Calculated properties

Ti2GaC MAX phase was studied in r2SCAN meta-GGA, where its formation energy equals -0.85 eV/atom.
hexagonal Ba3VTe5 (P6_3/mcm, No. 193) was studied in r2SCAN meta-GGA, where its formation energy equals -1.54 eV/atom.
Within r2SCAN meta-GGA, Li2VO2 (P-3m1) is found to have a formation energy of -2.07 eV/atom.
trigonal Co2AlSi2 (P3m1, No. 156) was studied in r2SCAN meta-GGA, where its formation energy equals -0.48 eV/atom.